Within GGA-PBE, tetragonal Ta₉Os₅Rh₂ in I4/mmm is found to have a cell volume per atom of 16 Å³/atom.

Within r2SCAN meta-GGA, monoclinic Ag₃Hg(PO₄)₂ in C2/m is found to have a cell volume per atom of 13 Å³/atom.

rhombohedral Mn₃Rh₄As in R-3m was studied in r²SCAN+rVV10, where its cell volume per atom equals 14 Å³/atom.

Within r²SCAN+rVV10, tetragonal Mn₃Sb₂ in P-4m2 is found to have a cell volume per atom of 25 Å³/atom.